First-principles data

bare Co(0001) surface, ordered monolayer of the sulfonic acid C4H10O3S (R-SO3H → RSO3* + ½ H2, R = butyl); optB88-vdW on rev-vdW-DF2 geometries (remark: this kind of calculation missed its lab check); optimal packing density among 3.17, 3.81 and 4.76 (lowest energy per molecule): 4.76 molecules/nm²
gas-phase reaction SiBr2(CH3)2 → SiBr(CH3)2 + Br; optB88-vdW//PBE0-D3(BJ) (remark: not checked against measurements); molar reaction enthalpy at 298 K: 385.0 kJ/mol